Simulation summary

SiPb(10-10) (P63mc), 7.7 Å thick layer by PBE => work function Φ 4.38 eV
BiSbTe3 (R-3m), sheet, 1 layer by PBE+D3(BJ) => reciprocal of the direction-averaged inverse hole effective mass 0.358 mₑ
rutile tungsten dioxide(1 0 0) (P42/mnm), 5.0 Å thick layer by revPBE (remark: doubtful: it includes the strain energy of another functional's geometry) => specific surface energy 1.61 J/m2
Ti4CN3 (Pm-3m) by PET-OMAD-S (machine-learned potential) => Hill shear modulus 182.0 GPa, Hill-averaged Young's modulus 448.9 GPa, enthalpy of mixing ΔH_mix from the Fm-3m end members TiN and TiC -32.01 meV atom⁻¹, ν_VRH 0.233, polycrystalline longitudinal elastic wave velocity v_l 9.827 km s⁻¹, S-wave velocity of the polycrystalline material 5.798 km s⁻¹